Calculated properties

| formula | symmetry | system | functional | remark | result |
|---|---|---|---|---|---|
| NbRu4CuAl4 | Amm2 | (010) surface, 4.2 Å film | BEEF-vdW | - | E_vac − EF 4.83 eV |
| CsHgBrI2 | P21/m | (100) surface, 7.8 Å film | LDA | - | IP 6.03 eV |
| HgCd₃SSe₃ | Amm2, orthorhombic | - | SCAN+rVV10 | - | enthalpy of formation -0.55 eV/atom |
| HfNiAs₂ | P4/nmm, tetragonal | (100) surface, film thickness 9.5 Å | r2SCAN+rVV10 | - | E_vac − EF 4.55 eV |
| TiTa₂Si₂C₅ | P3m1, trigonal | - | GGA-PBEsol | - | near-Fermi-level density of states (DOS, window half-width ≈ 0.4 eV) 0.342 states/eV per atom |
| InPt₆Cr | P4/mmm, tetragonal | - | r2SCAN+rVV10 | - | near-Fermi-level density of states (DOS, window half-width ≈ 0.4 eV) 0.883 states/eV per atom; spin polarization near the Fermi level 38.32 %; maximum spin magnetic moment on a single atom 3.087 Bohr magnetons |
| SnTiBa₂O₆ | Amm2, orthorhombic | neutral interstitial Ba, vs. pure elements, 30 atoms/cell | r²SCAN | - | E_f 9.76 eV |
| AgCr₂S₄ | I4₁/amd, tetragonal | Ag-site Hg, 1 in every 4 substituted | GGA-PBEsol | - | unit cell dimension a 7.092 Å; c-axis length 10.01 Å; average distance from the impurity site to the 4 nearest atoms 2.468 Å; lattice volume change on a per-atom basis 1.395 % |
| SnPd | P6₃/mmc, hexagonal | - | HSE06 | doubtful: it includes the strain energy of another functional's geometry | enthalpy of formation -0.63 eV/atom |
| AuPd₈Sr₃ | C2/m, monoclinic | neutral Sr-on-Pd antisite defect (7-fold site), vs. pure elements, 36 atoms/cell | SevenNet-l3i5 (machine-learned potential) | - | E_f 0.53 eV |
| CsHSe | R3m, rhombohedral | (11-20) surface, film thickness 8.4 Å | sX-LDA | - | electron affinity 1.84 eV |
| Pt₄S₂Se₃Te₃ | - | Te-site Br (site 1 of 3) in a sheet, 1 in every 6 substituted | rev-vdW-DF2 | doubtful | E_vac − EF 4.18 eV |
| GaPt₃ | - | film, in (101) orientation,, film thickness ~9 Å | EV93 | - | calculated E_gap 0.00 eV |
| Zn₂CdS₂Te | P3m1, trigonal | neutral Cd monovacancy, vs. pure elements, 24 atoms/cell | HSE06 | doubtful: it includes the strain energy of another functional's geometry | E_f 3.85 eV |
| Al₈N₄As₃P | Cm, monoclinic | - | GGA-PBEsol | - | enthalpy of formation -0.68 eV/atom |
| AgRhSr₄ | C2/c, monoclinic | (110) surface, film thickness 14.3 Å | r²SCAN | - | E_vac − EF 2.76 eV |
| Mo2V2S3Te5 | P3m1 | In substituting for Mo (site 1 of 2), 1 in 6 | rVV10 | - | near-Fermi-level density of states (DOS, window half-width ≈ 0.4 eV) 0.534 states/eV per atom; spin polarization near the Fermi level -8.24 %; total spin moment per cell 5.147 Bohr magnetons; maximum spin magnetic moment on a single atom 0.955 Bohr magnetons |
| Ga₃PtRu₂ | Cmmm, orthorhombic | (010) surface, film thickness 12.7 Å | GGA-PBEsol | - | surface energy σ 1.87 J m-2 |
| Ga₂ZnV | - | film, in (100) orientation,, thickness ≈ 9 Å, Ti substituted for the outermost V | GGA-PBEsol | - | total magnetic moment per atom 0.07 μ_B/atom |
| ZnSrO₂ | Pnma, orthorhombic | (100) surface, film thickness 8.7 Å | BEEF-vdW | doubtful: it includes the strain energy of another functional's geometry | surface energy σ 1.05 J m-2 |
| BiMnSe₂Br | - | film, in (001) orientation,, thickness ≈ 13 Å, As substituted for the outermost Bi | LDA | - | E_vac − EF 4.97 eV |
| SnScO₂ | R-3m, rhombohedral | - | GGA-PBEsol | - | mean atomic volume 14.7 A^3/atom |
| Pt₆MnTi₅ | Immm, orthorhombic | (001) surface, film thickness 5.9 Å | GGA-PBEsol | doubtful | surface energy σ 2.38 J m-2 |
| TaMoS2Se2 | Pmc21 | neutral S vacancy (next to 1 Mo and 2 Ta), 24-atom cell, from the pure elements | r2SCAN+D3(BJ) | - | E_f 3.43 eV |